Calculated properties

Sn2Ge2STe2Se in Pm
functional: PBE0
remark: doubtful: it includes the strain energy of another functional's geometry
Sn2Ge2SSe3–Sn2Ge2STe3 mixing energy (Pm endmembers as reference): 15.47 meV atom⁻¹